Simulation summary

When the reaction SiH3CH3(g) → SiH2CH3* + H* (dissociative adsorption) at the two atoms of one dimer (bare Ge and bare Ge) on biaxially strained (−1.5%) clean Ge(001)-(2×1) (lateral cell area of 2.48 nm²) is calculated with r²SCAN+rVV10, the TS distance between the Si and Ge atoms that become bonded is 2.72 Å, the TS distance between the H and Ge atoms that become bonded is 1.66 Å, the transition-state interatomic distance of the Si–H bond broken in the reaction is 1.82 Å and the lower bound on the magnitude of the imaginary frequency at the transition state is 251 cm^-1.